Calculated properties

According to r2SCAN+rVV10, a substrate-free ZrO₂ film 8 cation layers thick, cut parallel to the (110) plane of the tetragonal P42/nmc crystal (indexing cell 3.6 Å × 3.6 Å × 5.2 Å, H₂O uptake of 2 per 26 Å² per side) (remark: not checked against measurements; sensitive to the arrangement of H; the k-mesh can miss a band edge) has an electron affinity from the bulk CBM, averaged over both surfaces of 1.50 eV.
At the r2SCAN+rVV10 level, a substrate-free Hf₀.₅Zr₀.₅O₂ film 6 cation layers thick, cut parallel to the (001) plane of the tetragonal P42/nmc crystal (indices in the a, b, c = 3.6, 3.6, 5.2 Å setting, Hf/Zr alternating plane by plane, adsorbate-free) (remark: not checked against measurements; the k-mesh can miss a band edge) shows an electron affinity from the bulk CBM, averaged over both surfaces of 3.41 eV.
At the one-shot HSE06 on r2SCAN+rVV10 orbitals and geometries level, a substrate-free HfO₂ film 4 cation layers thick, cut parallel to the (110) plane of the non-polar Pbcn crystal (indexing cell 4.9 Å × 5.7 Å × 5.2 Å, H₂O uptake of 2 per 39 Å² per side) (remark: not checked against measurements; sensitive to the arrangement of H; the k-mesh can miss a band edge) shows an electron affinity from the bulk CBM, averaged over both surfaces of 1.54 eV.